Computed values

r2SCAN ΔSCF on HSE06+D3(BJ) geometries run on amorphous SiO2 on monolayer MoS2, Mo atom (bonded to 5 S at 2.36 to 2.37 Å; 2.4 Å from the defect's centre; 2.9 Å into the monolayer MoS2 from the other interface) at an S vacancy (charge +1; spin moment 1 μB; 1.5 Å into the monolayer MoS2 from the interface) in a stack (remark: atoms' shifts narrowly missed their lab check; one small model of the interface; the mean of any spin-split line; includes a wider rearrangement of the stack; atoms move off their sites; includes a move of the unpaired electrons, which photoemission may not show) finished: ΔBE (Mo 3d, same atom, with defect minus without) = 0.29 eV
HSE06 ΔSCF on r2SCAN geometries run on molybdenite (moly disulfide) (#194), C dopant on a S site next to a Cl dopant on a S site (CS–ClS), 2H polytype, at the measured lattice, charge +1, atom: Mo with 1 C at 2.01 Å, 4 S at 2.40 to 2.41 Å and 1 Cl at 2.52 Å, 2.0 Å from the defect (remark: such values missed their lab check, which had only other elements) finished: Mo 3d core-level shift relative to the perfect crystal = 0.45 eV